Q: What does r²SCAN+rVV10 on r²SCAN geometries give for the recoil ejection of Ru from the surface of initially bare Ru(0001), then modified (added O: 4.0 per nm²) (kick along the outward normal to the Ru atom, which has 9 Ru-Ru and 1 Ru-O bonds to the surface and lies 1.13 Å below the highest atom, 0.76 nm² cell at 0 K) (remark: the same calculation in r2SCAN missed its lab check on differences between elements' cohesive energies)?
A: The neutral Ru removal energy at frozen geometry is 9.11 eV.

Q: What does HSE06 on r²SCAN geometries give for the recoil ejection of MoF from the surface of monolayer of MoS<sub>2</sub> with S replaced by F at 1.4 per nm² (MoF incl. shared ligands, outward surface-normal kick, 5 Mo-S, 2 F-Mo surface bonds, Mo 1.58 Å below the top atom, 1.40 nm² cell, 0 K) (remark: not checked against measurements)?
A: The ΔE for removal of neutral MoF to infinity (all atoms frozen) is 11.38 eV.

Q: What does PBEsol on r²SCAN geometries give for the recoil ejection of SiBr3(SiH) from the surface of initially clean asymmetric-dimer Si(100)-p(2×2) with HBr added to a coverage of 6.8 × 10¹⁴ cm⁻² (outward momentum normal to the surface imparted to the entire SiBr<sub>3</sub>(SiH) moiety, attached via 2 Si–Si bonds with its Si lying 3.10 Å beneath the topmost atom, 1.18 nm² simulation cell, 0 K) (remark: the same calculation in r2SCAN missed its lab check on differences between elements' cohesive energies)?
A: The ΔE for removal of neutral SiBr<sub>3</sub>(SiH) to infinity (all atoms frozen) is 4.33 eV.

Q: What does PBEsol on r²SCAN geometries give for the recoil ejection of Cl from the surface of initially bare Mo(100), then modified (added Cl: 20.2 per nm²) (kick along the outward normal to the Cl atom, which has 1 Cl-Mo bond to the surface and lies 2.27 Å below the highest atom, 0.79 nm² cell at 0 K) (remark: the same calculation in r2SCAN missed its lab check on differences between elements' cohesive energies)?
A: The neutral Cl removal energy at frozen geometry is 4.10 eV.

Q: What does r²SCAN+rVV10 on r²SCAN geometries give for the recoil ejection of Si from the surface of bare 4H-SiC(11-20) (Si bonded to 3 C atoms of the slab and 0.23 Å lower than the highest atom, initial velocity along the outward normal, 1.07 nm² supercell, T = 0 K) (remark: not checked against measurements)?
A: The neutral Si removal energy at frozen geometry is 11.14 eV.

Q: What does r²SCAN give for the recoil ejection of O from the surface of fluorinated MgO(111), with 13.1 bridging F per nm² (kick along the outward normal to the O atom, which has 6 O-Mg bonds to the surface and lies 2.18 Å below the highest atom, 0.91 nm² cell at 0 K) (remark: not checked against measurements)?
A: The neutral O removal energy at frozen geometry is 10.26 eV.

Q: What does r²SCAN+rVV10 on r²SCAN geometries give for the recoil ejection of GeF from the surface of initially clean asymmetric-dimer Ge(100)-p(2×2) with F added to a coverage of 6.3 × 10¹⁴ atoms/cm² (outward momentum normal to the surface imparted to the entire GeF moiety, attached via 3 Ge–Ge bonds with its Ge lying 1.64 Å beneath the topmost atom, 1.28 nm² simulation cell, 0 K) (remark: the same calculation in r2SCAN missed its lab check on differences between elements' cohesive energies)?
A: The ΔE for removal of neutral GeF to infinity (all atoms frozen) is 4.90 eV.

Q: What does r²SCAN+rVV10 on r²SCAN geometries give for the recoil ejection of H from the surface of hydroxylated alpha-Al<sub>2</sub>O<sub>3</sub>(0001) (15.3 bridging OH/nm²) (1.37 nm² slab at 0 K, outermost H launched along the outward normal, 1 bond to substrate O) (remark: not checked against measurements)?
A: The neutral H removal energy at frozen geometry is 5.04 eV.

Q: What does r²SCAN give for the recoil ejection of O from the surface of hydroxylated anatase TiO2(001), with 4.7 terminal OH per nm² (kick along the outward normal to the O atom, which has 2 O-Ti bonds to the surface and lies 1.62 Å below the highest atom, 1.28 nm² cell at 0 K) (remark: not checked against measurements)?
A: The neutral O removal energy at frozen geometry is 8.83 eV.

Q: What does r²SCAN+rVV10 on r²SCAN geometries give for the recoil ejection of CuI from the surface of initially bare Cu(111), then modified (added I: 1.5 per nm²) (kick along the outward normal to the group CuI as a whole with ligands that it shared with its neighbours, which has 9 Cu-Cu and 2 I-Cu bonds to the surface and whose Cu lies 2.22 Å below the highest atom, 0.66 nm² cell at 0 K) (remark: the same calculation in r2SCAN missed its lab check on differences between elements' cohesive energies)?
A: The ΔE for removal of neutral CuI to infinity (all atoms frozen) is 5.32 eV.

Task: estimate the r²SCAN+rVV10 on r²SCAN geometries result for the recoil ejection of Ge from the surface of H-terminated Si<sub>0.5</sub>Ge<sub>0.5</sub>(100)-(2×1), one H per dimer atom, with F replacing H at 4.9 nm⁻² (kick along the outward normal to the Ge atom, which has 2 Ge-Si and 1 Ge-Ge bonds to the surface and lies 2.62 Å below the highest atom, 1.22 nm² cell at 0 K) (remark: not checked against measurements).
Answer: neutral Ge removal energy at frozen geometry 5.85 eV

Task: estimate the RPBE on r²SCAN geometries result for the recoil ejection of Ga from the surface of β-Ga<sub>2</sub>O<sub>3</sub>(010), bare and reconstructed (1.37 nm² cell at 0 K, Ga with 4 Ga-O bonds to the surface lying 0.29 Å below the highest atom, kick at 50° from the outward normal and a random open azimuth) (remark: not checked against measurements).
Answer: neutral Ga removal energy at frozen geometry 9.94 eV

Q: What does RPBE on r²SCAN geometries give for the recoil ejection of SiF3 from the surface of a-SiO<sub>2</sub> with OH (reconstructed) + 5.5 HF nm⁻² (entire SiF<sub>3</sub> fragment knocked perpendicularly away from the surface, initially held by 2 Si–O bonds with its Si atom 1.77 Å lower than the highest atom, lateral cell area 1.45 nm², 0 K) (remark: not checked against measurements; a learned potential made the glass)?
A: The ΔE for removal of neutral SiF<sub>3</sub> to infinity (all atoms frozen) is 8.03 eV.

Q: What does r²SCAN give for the recoil ejection of Al from the surface of Cl-modified NiAl(110) (4.3 Cl nm⁻² added to the bare surface) (kick along the outward normal to the Al atom, which has 6 Al-Ni, 4 Al-Al and 1 Al-Cl bonds to the surface and lies 1.92 Å below the highest atom, 0.92 nm² cell at 0 K) (remark: not checked against measurements)?
A: The neutral Al removal energy at frozen geometry is 5.84 eV.

Q: What does r²SCAN+rVV10 on r²SCAN geometries give for the recoil ejection of HCl from the surface of hydroxylated monoclinic HfO2(-111), with 2.3 terminal OH and 2.3 bridging OH per nm², then modified (added HCl: 6.1 per nm²) (kick along the outward normal to the group HCl as a whole, which has no covalent bonds to the surface and whose Cl is outermost, 1.31 nm² cell at 0 K) (remark: not checked against measurements)?
A: The ΔE for removal of neutral HCl to infinity (all atoms frozen) is 0.52 eV.

Q: What does r²SCAN give for the recoil ejection of F from the surface of fluorinated bixbyite In2O3(111), with 10.1 F per nm² (F bonded to 2 In atoms of the slab and 0.39 Å lower than the highest atom, initial velocity along the outward normal, 1.78 nm² supercell, T = 0 K) (remark: not checked against measurements)?
A: The neutral F removal energy at frozen geometry is 5.31 eV.

Q: What does PBEsol on r²SCAN geometries give for the recoil ejection of AlBr from the surface of Br-modified Al(110) (2.2 Br nm⁻² added to the bare surface) (outward momentum normal to the surface imparted to the entire AlBr moiety, attached via 7 Al–Al bonds with its Al lying 2.31 Å beneath the topmost atom, 0.90 nm² simulation cell, 0 K) (remark: the same calculation in r2SCAN missed its lab check on differences between elements' cohesive energies)?
A: The ΔE for removal of neutral AlBr to infinity (all atoms frozen) is 2.52 eV.

Q: What does r²SCAN+rVV10 on r²SCAN geometries give for the recoil ejection of TiCl from the surface of initially bare TiN(100), then modified (added Cl: 2.8 per nm²) (kick along the outward normal to the group TiCl as a whole, which has 5 Ti-N bonds to the surface and whose Ti lies 2.31 Å below the highest atom, 0.71 nm² cell at 0 K) (remark: not checked against measurements)?
A: The ΔE for removal of neutral TiCl to infinity (all atoms frozen) is 8.54 eV.

Q: What does RPBE on r²SCAN geometries give for the recoil ejection of Si from the surface of initially bare β-Si3N4(10-10), then modified (2 N replaced by 3 O: 3.0 per nm²) (kick along the outward normal to the Si atom, which has 2 Si-N and 2 Si-O bonds to the surface and lies 0.88 Å below the highest atom, 1.32 nm² cell at 0 K) (remark: not checked against measurements)?
A: The neutral Si removal energy at frozen geometry is 15.84 eV.

Task: estimate the r²SCAN result for the recoil ejection of Ru from the surface of bare RuAl(110) surface (kick along the outward normal to the Ru atom, which has 4 Ru-Ru and 6 Ru-Al bonds to the surface and is outermost, 1.00 nm² cell at 0 K) (remark: not checked against measurements).
Answer: neutral Ru removal energy at frozen geometry 7.27 eV

Q: What does PBEsol on r²SCAN geometries give for the recoil ejection of InF from the surface of F-modified a-InGaZnO<sub>4</sub> (O → 2 F, 7.7 per nm²), initially bare (kick along the outward normal to the group InF as a whole with ligands that it shared with its neighbours, which has 2 In-O, 3 In-F and 1 F-Zn bonds to the surface and whose In lies 1.78 Å below the highest atom, 1.16 nm² cell at 0 K) (remark: not checked against measurements; a learned potential made the glass)?
A: The ΔE for removal of neutral InF to infinity (all atoms frozen) is 8.84 eV.

Q: What does HSE06 on r²SCAN geometries give for the recoil ejection of O from the surface of unterminated wurtzite-phase ZnO(10-10) (O bonded to 4 Zn atoms of the slab and 0.99 Å lower than the highest atom, initial velocity along the outward normal, 1.34 nm² supercell, T = 0 K) (remark: not checked against measurements)?
A: The neutral O removal energy at frozen geometry is 6.58 eV.

Task: estimate the HSE06 on r²SCAN geometries result for the recoil ejection of Al from the surface of bare AlN(10-10) surface (0.93 nm² cell at 0 K, Al with 3 Al-N bonds to the surface lying 0.21 Å below the highest atom, kick at 50° from the outward normal and a random open azimuth) (remark: not checked against measurements).
Answer: neutral Al removal energy at frozen geometry 11.79 eV